Calculated properties

| Compound | Space group | Functional | Remark | Magnetic moment [μ_B/atom] |
|---|---|---|---|---|
| KAsTeO6 | P-31c, trigonal | r²SCAN | - | 0.00 |
| Ba3Ti14N21 | P3 | r²SCAN | - | 0.00 |
| corundum-type Lu2S3 | - | r²SCAN+rVV10 | - | 0.00 |
| Lu2CuAl3 | R-3m | r²SCAN | - | 0.00 |
| Li16BaLa7Al7SiO32 | I-4 | HSE | - | 0.00 |
| Be10Li22O21 | C2, monoclinic | r²SCAN | - | 0.00 |
| Zn2CoTi | I4/mmm, tetragonal | r²SCAN | - | 0.00 |
| Ni2Sb | R-3m, rhombohedral | r²SCAN | - | 0.00 |
| NiYGe | Pnma, orthorhombic | r²SCAN | - | 0.00 |
| Cs2RbPd3In5 | P-3m1 | r²SCAN+rVV10 | - | 0.00 |
| Ta4O5 | Cmmm, orthorhombic | r²SCAN | - | 0.00 |
| Y10Ge5Sb | Amm2, orthorhombic | r²SCAN | - | 0.00 |
| Er8AgAl7O24 | P-1 | r²SCAN0 | 4f moments left out; the magnetic order is undecided | 0.05 |
| Nb3I7 | Cmce, orthorhombic | r²SCAN+rVV10 | - | 0.00 |
| Sn5Ta4Ti8C8 | P-6m2, hexagonal | r²SCAN | - | 0.00 |
| IrAl16Ga7In8O48 | P1, triclinic | HSE | - | 0.00 |
| Cu8Pt16NiLu7 | I4/mmm, tetragonal | r²SCAN | - | 0.00 |
| SnCdAg2SeS3 | Cm, monoclinic | r²SCAN+rVV10 | - | 0.00 |
| Sr2NaSi2PN6 | P21/c, monoclinic | r²SCAN | - | 0.00 |
| Zr4SrN6 | P2/m, monoclinic | r²SCANh | - | 0.00 |
| GaRh4GeAs2 | P1, triclinic | r²SCAN+rVV10 | - | 0.00 |
| Zn2BaO3 | Cmc21, orthorhombic | r²SCAN+rVV10 | - | 0.00 |
| TaAgAl | Cmme | r²SCAN | - | 0.00 |
| PdNi7Si8 | P-1, triclinic | r²SCAN | - | 0.00 |